First-principles data

InP [F-43m], ordered alloy with Ge substituting for 1 of 8 In atoms, charge-neutral In7GeP8 cell with F-43m symmetry, sheared on the (111) plane in the [11-2] direction, remaining stresses relaxed to zero by r2SCAN → d(In–P) of the most stretched bond at shear strain γ = 0% 2.573 Å, d(In–P) of the most stretched bond at shear strain γ = 1.4% 2.574 Å, d(In–P) of the most stretched bond at shear strain γ = 3.5% 2.575 Å, d(In–P) of the most stretched bond at shear strain γ = 7% 2.574 Å, d(In–P) of the most stretched bond at shear strain γ = 10.5% 2.567 Å, d(In–P) of the most stretched bond at shear strain γ = 14% 2.565 Å